Simulation summary

We ran r2SCAN+rVV10 with HSE06 band edges on the Fm-3m NaCl(100)/Aem2 Bi2TeO5(100) heterojunction and found that its valence band offset of NaCl with respect to Bi2TeO5 is -1.08 eV and its conduction band offset of NaCl with respect to Bi2TeO5 is 2.52 eV.
We ran r2SCAN+rVV10 with HSE06 band edges on I4/m Ti5Te4(110) on P6_3/mmc BN(0001) (remark: this method failed a lab check: a barrier's change between two metals on one substrate) and found that its n-type barrier height is 2.33 eV and its p-type barrier height is 3.18 eV.
We ran r2SCAN+rVV10 with HSE06 band edges on Fm-3m Cu(110) on Fm-3m SrS(100), lattice match 2 (remark: this method failed a lab check: a barrier's change between two metals on one substrate) and found that its n-type barrier height is 0.779 eV and its p-type barrier height is 2.64 eV.
We ran r2SCAN+rVV10 with HSE06 band edges on the Pmc2_1 InGaN2(010) [wurtzite (10-10)]/Pna2_1 CdP2(100) heterojunction and found that its valence band offset of InGaN2 with respect to CdP2 is -0.640 eV and its conduction band offset of InGaN2 with respect to CdP2 is -1.16 eV.
We ran r2SCAN+rVV10 on I41/amd TbAsO4(100) on R-3m CdCN2(11-20) and found that its ideal work of separation is 0.666 J/m^2, its closest atomic contact across the interface is 2.14 Å and its interfacial dipole is 0.955 eV.
When I4/mmm In(001) on I4/mcm Ba3TiS5(001) is calculated with r2SCAN+rVV10 with HSE06 band edges (remark: this method failed a lab check: a barrier's change between two metals on one substrate), the n-type barrier height is 0.665 eV and the p-type barrier height is 1.54 eV.
We ran r2SCAN+rVV10 on R-3c Ga2O3(0001) with a Fd-3m LiZn(111) overlayer (remark: this method failed a lab check: work of separation) and found that its ideal work of separation is 2.09 J/m^2.
When TiSi2/Si(111) is calculated with DFT-r2SCAN, the interfacial energy σ is 1.34 J/m^2.
When C2/m NbSb2(10-1) on P-3m1 HfSe2(0001) is calculated with r2SCAN+rVV10 with HSE06 band edges (remark: this method failed a lab check: a barrier's change between two metals on one substrate), the n-type barrier height is 0.254 eV and the p-type barrier height is 0.745 eV.
We ran r2SCAN+rVV10 on Pnna SnWO4(010) with a Fm-3m NaCl(110) overlayer and found that its ideal work of separation is 0.263 J/m^2, its closest atomic contact across the interface is 2.96 Å and its interfacial dipole is -0.164 eV.
We ran r2SCAN+rVV10 on the 2D heterostructure MoS2/ZrSeS and found that its interlayer binding energy per unit area is 15.6 meV/Å^2, its interface spacing is 3.34 Å and its interfacial dipole is 0.000191 eV.
When PtHf6Sb2 in P-62m is calculated with DFT-r2SCAN, the ρ is 13.16 g/cm3, the atomisation energy per atom is 6.13 eV/atom and the D(E_F) is 0.487 per eV per atom.
When monolayer GeS on Tl(0001) is calculated with r2SCAN+rVV10, the ideal work of separation (unrelaxed) is 0.480 J/m^2, the interfacial separation d_int is 3.02 Å, the contact work function is 3.62 eV and the vacuum level (VL) shift due to the added sheet is 0.323 eV.
We ran r2SCAN+rVV10 with HSE06 band edges on the Fm-3m NaCl(100)/Pa-3 PtP2(110) heterojunction, lattice match 4 and found that its valence band offset of NaCl with respect to PtP2 is -2.98 eV and its conduction band offset of NaCl with respect to PtP2 is 1.95 eV.
We ran HSE06 + SOC on a Ga0.75Al0.25N/Ga0.875In0.125N heterostructure, (10−10) orientation, at the in-plane lattice constant of GaN and found that its conduction band offset of Ga0.875In0.125N with respect to Ga0.75Al0.25N is -0.544 eV, its calculated energy gap of Ga0.75Al0.25N is 3.62 eV and its calculated energy gap of Ga0.875In0.125N is 2.77 eV.
We ran r2SCAN+rVV10 on Pnma Ca2GeO4(101) with an I4_1/amd LuVO4(100) overlayer and found that its ideal work of separation is 1.25 J/m^2, its closest atomic contact across the interface is 2.18 Å and its interfacial dipole is 2.79 eV.